With HSE06 on r²SCAN+rVV10 geometries, we obtain for wurtzite AlN with Sc on 41.7% of the cation sites ((0001) film at -1% biaxial strain, one quasi-random Al28Sc20N48 cell, uniform polarization reversal through the layered hexagonal structure) (remark: not checked against measurements) a ferroelectric switching barrier of 234.5 meV per formula unit.
With HSE06 on r²SCAN+rVV10 geometries, we obtain for calcium-doped Hf0.5Zr0.5O2 in the polar Pca2_1 phase, Ca on 3.12% of cation sites with compensating V_O on 1.56% of O sites (zero pressure, single Zr16Hf15CaO63 SQS realization, uniform (no nucleation or domain walls) switching via Pbcm with through-plane O displacement past the cations) (remark: not checked against measurements) a ferroelectric switching barrier of 179.5 meV per formula unit.
With LDA, we obtain for Pca2₁ Hf0.5Zr0.5O2 with 6.25% Ti on the cation sites (-1% biaxially strained (001) film, disorder represented by a single Hf15Zr15Ti2O64 SQS, concerted polarization flip via Pbcm as the oxygens pass between cations from one side of their plane to the other) (remark: not checked against measurements) a ferroelectric switching barrier of 130.7 meV per formula unit, a total energy change on polarization reversal with the dopant configuration frozen of 0.2 meV per formula unit and a spontaneous polarisation along c, taken as half the switched charge of 66.5 μC/cm2.
Calculations on ZrO2:(Nb,N) in the polar Pca2₁ phase, 3.12% cation-site Nb and 1.56% anion-site N (zero external stress, one special quasi-random Zr31NbO63N cell, domain-wall-free switching with interchange of the spacer and polar layers) with r²SCAN+rVV10 (remark: not checked against measurements; the band's highest image may be no saddle; another path to the same state is lower) yield a ferroelectric switching barrier of 102.3 meV per formula unit.
With r²SCAN+rVV10, we obtain for polar orthorhombic (Pca21) ZrO2 with B on 12.5% of the cation sites and compensating vacancies on 3.12% of the O sites (stress-free, one quasi-random Zr28B4O62 cell, lowest unconstrained path found for polarization reversal in 32 formula units) (remark: not checked against measurements; the polar phase is strongly distorted; the saddle is unconfirmed) a ferroelectric switching barrier of 55.8 meV per formula unit.
With r²SCAN+rVV10, we obtain for polar orthorhombic (Pca21) HfO2 with Al on 6.25% of the cation sites and compensating vacancies on 1.56% of the O sites, with the dopants filling adjacent cation planes in turn, normal to the polar phase's b axis (Hf30Al2O63 simulation cell under stress-free conditions, homogeneous 180° switching through the Pbcm structure with oxygen crossing the metal-atom planes) (remark: not checked against measurements) a ferroelectric switching barrier of 175.1 meV per formula unit, a total energy change on polarization reversal with the dopant configuration frozen of 0.0 meV per formula unit and a spontaneous polarisation along c, taken as half the switched charge of 74.4 μC/cm2.
Calculations on polar o-ZrO2 co-doped on the cation sublattice with Gd (6.25%) and Nb (6.25%) (zero pressure, single Zr28Gd2Nb2O64 SQS realization, uniform (no nucleation or domain walls) switching via Pbcm with through-plane O displacement past the cations) with r²SCAN+rVV10 (remark: not checked against measurements) yield a ferroelectric switching barrier of 119.9 meV per formula unit, a total energy change on polarization reversal with the dopant configuration frozen of 0.9 meV per formula unit and a spontaneous polarisation along c, taken as half the switched charge of 66.3 μC/cm2.
Calculations on Gd,Si-codoped polar orthorhombic (Pca2_1) Hf0.5Zr0.5O2 with Gd on 6.25% and Si on 3.12% of the cation sites and compensating vacancies on 1.56% of the O sites (zero pressure, single Zr15Hf14Gd2SiO63 SQS realization, uniform (no nucleation or domain walls) switching via Pbcm with through-plane O displacement past the cations) with HSE06 on r²SCAN+rVV10 geometries (remark: not checked against measurements) yield a ferroelectric switching barrier of 163.9 meV per formula unit.
With r²SCAN, we obtain for polar o-HfO2 co-doped on the cation sublattice with La (3.12%) and Nb (3.12%) (zero pressure, single Hf30LaNbO64 SQS realization, uniform (no nucleation or domain walls) switching via Pbcm with through-plane O displacement past the cations) (remark: not checked against measurements) a ferroelectric switching barrier of 171.5 meV per formula unit, a total energy change on polarization reversal with the dopant configuration frozen of 0.9 meV per formula unit and a spontaneous polarisation along c, taken as half the switched charge of 69.5 μC/cm2.
With LDA, we obtain for Pca2₁ Hf0.5Zr0.5O2 with 6.25% Ce on the cation sites ((001) epitaxial film, biaxial strain of -1%, alloy modelled by one Hf15Zr15Ce2O64 SQS, spatially uniform switching where the spacer layers turn polar and the polar layers turn into spacers) (remark: not checked against measurements) a ferroelectric switching barrier of 42.6 meV per formula unit, a total energy change on polarization reversal with the dopant configuration frozen of -0.4 meV per formula unit and a spontaneous polarisation along c, taken as half the switched charge of 56.0 μC/cm2.
Calculations on polar orthorhombic (Pca21) Hf0.5Zr0.5O2 with Ca on 3.12% of the cation sites, compensating vacancies on 1.56% of the O sites and uncompensated vacancies on 1.56% of the O sites (stress-free, one quasi-random Zr16Hf15CaO62 cell, uniform polarization reversal with oxygen crossing the cation planes, through Pbcm) with PBEsol (remark: not checked against measurements) yield a ferroelectric switching barrier of 149.2 meV per formula unit, a total energy change on polarization reversal with the dopant configuration frozen of 8.2 meV per formula unit and a spontaneous polarisation along c, taken as half the switched charge of 66.3 μC/cm2.
With PBEsol, we obtain for wurtzite AlN with In on 33.3% of the cation sites ((0001) film at +3% biaxial strain, one quasi-random Al32In16N48 cell, uniform polarization reversal through the layered hexagonal structure) (remark: not checked against measurements) a ferroelectric switching barrier of 308.7 meV per formula unit, a total energy change on polarization reversal with the dopant configuration frozen of -0.1 meV per formula unit and a spontaneous polarisation along c, taken as half the switched charge of 112.2 μC/cm2.
Calculations on polar orthorhombic (Pca21) HfO2 with Si on 6.25% of the cation sites ((111) film at 0% biaxial strain, one quasi-random Hf30Si2O64 cell, uniform polarization reversal through the tetragonal structure) with r²SCAN+rVV10 (remark: not checked against measurements; the tetragonal structure is distorted) yield a ferroelectric switching barrier of 28.4 meV per formula unit, a total energy change on polarization reversal with the dopant configuration frozen of 15.6 meV per formula unit, a spontaneous polarisation along c, taken as half the switched charge of 41.4 μC/cm2 and an out-of-plane spontaneous polarisation of 24.3 μC/cm2.
Calculations on wz-AlN with a cation-site Cr concentration of 25% (zero stress, single Al36Cr12N48 SQS, homogeneous polarization switching via the nonpolar h-BN-like phase) with LDA (remark: not checked against measurements; a structure has almost no gap, so the k-mesh may be too coarse; an electronic state is unsure; a structure wasn't relaxed in its final electronic state) yield a ferroelectric switching barrier of 36.9 meV per formula unit and a total energy change on polarization reversal with the dopant configuration frozen of 2.0 meV per formula unit.
With PBEsol, we obtain for wurtzite GaN with Zn on 16.7% of the cation sites and Ti on 16.7% of the cation sites (stress-free, one quasi-random Ga32Zn8Ti8N48 cell, lowest unconstrained path found for polarization reversal in 48 formula units) (remark: not checked against measurements) a ferroelectric switching barrier of 97.7 meV per formula unit.
Calculations on ferroelectric Pca21-phase HfO2 with uncompensated V_O (3.12% of O sites) ((001) film at 0% biaxial strain, Hf32O62 cell, uniform polarization reversal through the tetragonal structure) with PBEsol (remark: not checked against measurements) yield a ferroelectric switching barrier of 78.8 meV per formula unit, a total energy change on polarization reversal with the dopant configuration frozen of 0.0 meV per formula unit and a spontaneous polarisation along c, taken as half the switched charge of 55.8 μC/cm2.
With r²SCAN+rVV10, we obtain for polar orthorhombic (Pca21) HfO2 with Ca on 6.25% of the cation sites and compensating vacancies on 3.12% of the O sites (stress-free, one quasi-random Hf30Ca2O62 cell, uniform polarization reversal through the tetragonal structure) (remark: not checked against measurements; the tetragonal structure is distorted) a ferroelectric switching barrier of 57.9 meV per formula unit, a total energy change on polarization reversal with the dopant configuration frozen of 41.9 meV per formula unit and a spontaneous polarisation along c, taken as half the switched charge of 44.6 μC/cm2.
With r²SCAN, we obtain for wz-GaN with a cation-site In concentration of 4.17% (zero stress, single Ga46In2N48 SQS, homogeneous polarization switching via the nonpolar h-BN-like phase) (remark: not checked against measurements) a ferroelectric switching barrier of 488.4 meV per formula unit, a total energy change on polarization reversal with the dopant configuration frozen of 0.0 meV per formula unit and a spontaneous polarisation along c, taken as half the switched charge of 132.2 μC/cm2.
With r²SCAN+rVV10, we obtain for Pca2₁ ZrO2 with 6.25% Ge on the cation sites (-2% biaxially strained (001) film, disorder represented by a single Zr30Ge2O64 SQS, concerted polarization flip via Pbcm as the oxygens pass between cations from one side of their plane to the other) (remark: not checked against measurements) a ferroelectric switching barrier of 120.1 meV per formula unit, a total energy change on polarization reversal with the dopant configuration frozen of 0.3 meV per formula unit and a spontaneous polarisation along c, taken as half the switched charge of 73.9 μC/cm2.
Calculations on wurtzite Al0.75Sc0.25N with Ga on 8.33% of the cation sites ((0001) film at -1% biaxial strain, one quasi-random Al32Sc12Ga4N48 cell, lowest unconstrained path found for polarization reversal in 48 formula units) with r²SCAN (remark: not checked against measurements) yield a ferroelectric switching barrier of 83.0 meV per formula unit.
Calculations on wurtzite ZnO ((0001) film at -1% biaxial strain, lowest unconstrained path found for polarization reversal in 48 formula units) with r²SCAN+rVV10 (remark: not checked against measurements) yield a ferroelectric switching barrier of 75.1 meV per formula unit.
With r²SCAN+rVV10, we obtain for polar orthorhombic (Pca21) ZrO2 with Sb on 12.5% of the cation sites and compensating vacancies on 3.12% of the O sites (stress-free, one quasi-random Zr28Sb4O62 cell, lowest unconstrained path found for polarization reversal in 32 formula units) (remark: not checked against measurements; its saddle is one of uniform reversal) a ferroelectric switching barrier of 25.9 meV per formula unit.
With LDA, we obtain for magnesium-doped ZrO2 in the polar Pca2_1 phase, Mg on 3.12% of cation sites with compensating V_O on 1.56% of O sites (+1% biaxially strained (111) film, disorder represented by a single Zr31MgO63 SQS, concerted polarization flip via Pbcm as the oxygens pass between cations from one side of their plane to the other) (remark: not checked against measurements) a ferroelectric switching barrier of 136.5 meV per formula unit, a total energy change on polarization reversal with the dopant configuration frozen of -0.3 meV per formula unit and a spontaneous polarisation along c, taken as half the switched charge of 66.9 μC/cm2.
Calculations on wz-GaN with a cation-site Lu concentration of 16.7% (film orientation (0001), -1% biaxial strain, single quasi-random Ga40Lu8N48 supercell, lowest unconstrained path located for switching 48 formula units) with r²SCAN+rVV10 (remark: not checked against measurements) yield a ferroelectric switching barrier of 104.3 meV per formula unit.